{"compound": "Au2FI", "space_group": "No. 38", "method": "PBE+D3(BJ)", "total density of states (TDOS) at EF [states/eV per atom]": 0.520, "average Fermi velocity [10⁵ m/s]": 2.961, "G_VRH [GPa]": 7.58, "aggregate Young's modulus Y (VRH) [GPa]": 21.38, "Hill-averaged Poisson ratio": 0.411, "polycrystalline longitudinal elastic wave velocity vl [km/s]": 2.183}
{"compound": "Ge7Sn5", "space_group": "No. 5", "system": "+1.5% biaxial strain in the (010) plane", "method": "PBEsol", "E_strain [meV/atom]": 2.297, "mean in-plane stress σ∥ (positive = tensile) [GPa]": 1.116}
{"compound": "P4TlY3Zn", "space_group": "No. 215", "system": "-1.6% biaxial strain in the (001) plane", "method": "PET-OMAD-S (machine-learned potential)", "volume per atom [Å^3/atom]": 28.5}
{"compound": "Al5As2P3", "space_group": "No. 160", "method": "PBEsol", "theoretical electronic band gap [eV]": 1.19}
{"compound": "Zn7Cu3", "space_group": "C2", "method": "LDA (VWN)", "DOS within ~0.2 eV of EF [states/eV per atom]": 0.247}
{"compound": "O4TaV", "space_group": "No. 65", "system": "at 20 GPa", "method": "MS2", "DOS within ~0.2 eV of EF [states/eV per atom]": 0.276, "spin polarisation in the vicinity of the Fermi level [%]": 73.03, "maximum atom-resolved spin moment [μ_B]": 1.676}
{"compound": "HfZrN2", "space_group": "P4/mmm", "method": "SevenNet-0 (machine-learned potential)", "G_VRH [GPa]": 98.57, "aggregate Young's modulus Y (VRH) [GPa]": 263.6, "C11 [GPa]": 394.6, "C12 [GPa]": 248.3, "C13 [GPa]": 166.7, "C33 [GPa]": 475.9}
{"compound": "Co2PdRuSi8", "space_group": "No. 47", "system": "at 16 GPa", "method": "PBEsol", "unit-cell edge length a [Å]": 3.662, "lattice constant b [Å]": 5.718, "lattice parameter c [Å]": 7.305, "density [g/cc]": 5.971, "mean nearest-neighbor separation [Å]": 2.264, "shortest bond length from Si to its first coordination sphere [Å]": 2.222}
{"compound": "Ag3NbS4", "space_group": "No. 215", "method": "PBEsol", "volume per atom [Å^3/atom]": 26.1}
{"compound": "TiVZn6", "space_group": "No. 123", "method": "PBEsol", "DOS within ~0.2 eV of EF [states/eV per atom]": 0.671}
{"compound": "Ta4V3C7", "space_group": "R-3m", "system": "+4.5% shear strain between [1-100] and [0001]", "method": "PBE", "DOS within ~0.4 eV of EF [states/eV per atom]": 0.459, "E_strain [meV/atom]": 14.91, "shearing stress (τ) [GPa]": 10.10}
{"compound": "Zr2As3PS12", "space_group": "Pm", "method": "r2SCAN+rVV10", "electron effective mass [m₀]": 0.87}